Calculated properties

We ran DFT-r2SCAN on IrNi12Ge3 [P4/mmm] and found that its total magnetic moment per atom is 0.29 μB per atom.

We ran DFT-r2SCAN on Zr4Co3 [C2/m] and found that its total magnetic moment per atom is 0.00 μB per atom.

We ran DFT-r2SCAN on Ir8YSr3 [R3m] and found that its total magnetic moment per atom is 0.13 μB per atom.

We ran r2SCAN+rVV10 on InTi4Te8 [R-3m] and found that its total magnetic moment per atom is 0.06 μB per atom.

When Co2RhCl8 [C2/m] is calculated with r2SCAN+U+rVV10, the total magnetic moment per atom is 0.00 μB per atom.

When defect pyrochlore Fe2RbF6 is calculated with r2SCAN+U, the total magnetic moment per atom is 0.00 μB per atom.

We ran r2SCAN+U on Na2BiMoF8 [P2/m] and found that its total magnetic moment per atom is 0.00 μB per atom.

When VPdAu2 [P21/m] is calculated with DFT-r2SCAN, the total magnetic moment per atom is 0.00 μB per atom.

When LaY2In2 [P4/mbm] is calculated with DFT-r2SCAN, the total magnetic moment per atom is 0.00 μB per atom.

When Cu2WO5 [C2/m] is calculated with DFT-r2SCAN, the total magnetic moment per atom is 0.00 μB per atom.

We ran DFT-r2SCAN on Co3Fe [P4/nmm] and found that its total magnetic moment per atom is 2.13 μB per atom.

When Ga3CoSc3 [C2/m] is calculated with DFT-r2SCAN, the total magnetic moment per atom is 0.00 μB per atom.

When TiVMoMn [F-43m] is calculated with DFT-r2SCAN, the total magnetic moment per atom is 0.37 μB per atom.

We ran DFT-r2SCAN on Sc2Ce2Si2C [I4/mmm] and found that its total magnetic moment per atom is 0.29 μB per atom.

We ran r2SCAN+U on Mo2CrKO8 [P-3m1] and found that its total magnetic moment per atom is 0.00 μB per atom.

When CeTlTeS [R3m] is calculated with r2SCAN+rVV10, the total magnetic moment per atom is 0.00 μB per atom.